First-principles data

| compound | space group | case | theory | remark | result | lab value |
|---|---|---|---|---|---|---|
| ZrIrPt2 | P4/mmm, no. 123 | (001) surface | DFT (PBEsol) | - | surface energy per unit area 2.82 J m⁻² | - |
| CaIr2B2 | Fddd, no. 70 | - | r2SCAN+rVV10 | - | mass density 10.18 g/cm3; formation energy with respect to competing phases -91 meV per atom; E_coh 6.72 eV atom⁻¹; DOS at the Fermi level 0.14 per eV per atom | - |
| ordered Sn0.1Si0.9 | I-4, no. 82 | (130) surface | DFT (r2SCAN) | - | surface energy per unit area 1.43 J m⁻² | - |
| SrBiZnVO6 | Pnma | (111) surface | DFT (r2SCAN) | - | surface energy per unit area 0.75 J m⁻² | - |
| CuGeSiO5 | Pnma, no. 62 | - | r2SCAN+U+rVV10 | - | magnetic moment per atom 0.00 Bohr magnetons per atom | - |
| BC35N2 | Cm, no. 8 | - | r2SCAN+rVV10 | - | formation energy -0.04 eV atom⁻¹ | - |
| ZnMoO4 | P2/c, no. 13 | (111) surface | r2SCAN+U+rVV10 | - | surface energy per unit area 0.84 J m⁻² | - |
| KBa2PCl2 | P63/mmc, no. 194 | - | r2SCAN+rVV10 | - | shear modulus 14 GPa; Young's modulus 36 GPa | - |
| LaPrNi8Ru2 | Pmm2, no. 25 | (101) surface | DFT (r2SCAN) | - | surface energy per unit area 1.62 J m⁻² | - |
| SrHf2ZrN4 | R-3m, no. 166 | - | DFT (r2SCAN) | - | bulk elastic modulus 212 GPa | - |
| MgVO2 | P2/m | (10-2) surface | DFT (r2SCAN) | may be polar | surface energy per unit area 1.25 J m⁻² | - |
| Ba4MnRh4Cu | P2/m | - | r2SCAN+rVV10 | - | mass density 5.79 g/cm3; formation energy with respect to competing phases 44 meV per atom; E_coh 4.16 eV atom⁻¹; DOS at the Fermi level 0.61 per eV per atom | - |
| Sr2Ta2O7 | Fd-3m, no. 227 | - | r2SCAN+rVV10 | - | magnetic moment per atom 0.00 Bohr magnetons per atom | - |
| YMn7Co16Al8 | Fm-3m, no. 225 | - | DFT (r2SCAN) | - | shear modulus 101 GPa; Young's modulus 252 GPa | - |
| W4Ga | Cmme, no. 67 | - | DFT (r2SCAN) | - | mean atomic volume 15.9 Å³ per atom | - |
| Hf5InB8Bi | P3m1, no. 156 | (0001) surface | DFT (r2SCAN) | - | surface energy per unit area 0.12 J m⁻² | - |
| HgSi2O4 | R-3m | - | hybrid DFT (HSE06) | - | mean atomic volume 22.8 Å³ per atom | - |
| Pb2Hf5N4 | R-3m | - | DFT (r2SCAN) | - | magnetic moment per atom 0.00 Bohr magnetons per atom | - |
| Mg2InO2(BO3) ludwigite | - | - | hybrid DFT (HSE06) | - | calculated direct gap Eg^dir 5.17 eV | - |
| Cu2Mg5Zn10Te16 | I-42m, no. 121 | neutral Zn-site vacancy, Zn-rich regime | DFT (r2SCAN) | - | formation energy E_f 1.80 eV | - |
| wurtzite BeTe | P63mc | - | DFT (r2SCAN) | - | mass density 5.01 g/cm3; formation energy with respect to competing phases 6 meV per atom; E_coh 3.49 eV atom⁻¹ | BeTe (F-43m): cohesive energy = 661 kJ/mol (heats of formation); BeTe (zincblende, F-43m): density = 5.09 g/cm³ (calculated density) |
| SnF2 | Pbcn, no. 60 | - | hybrid DFT (HSE06) | - | calculated direct gap Eg^dir 4.36 eV | - |
| Cs8Mg3Cd9Te4S12 | Pc | (001) surface | r2SCAN+rVV10 | may be polar | surface energy per unit area 0.40 J m⁻² | - |
| ordered Mg0.8Zn0.2O | Cmc21, no. 36 | - | hybrid DFT (HSE06) | - | formation energy -2.48 eV atom⁻¹ | - |